Computed values

optB88-vdW//r²SCAN+rVV10 predicts that the reaction C3H9OSi* + H2O → C3H10OSi + OH* at a full inhibitor layer of (dimethylamino)trimethylsilane (bound by SiMe3(NMe2) + H* → SiC3H9* + C2H7N; 2.5 per nm²) on OH-terminated disordered RuO2 layer on Ru(0001) at 3.8 OH/nm², modelling native ruthenium oxide (1.57 nm² of surface per supercell) (remark: r2SCAN+rVV10 missed its lab check on layers' densities and losses; a higher saddle may lie on the way; its electronic state is in doubt; one patch of a glass that a learned potential made) has an activation barrier (from the adsorbed state) of 1.12 eV and a transition-state energy (relative to the separated reactants) of 0.34 eV.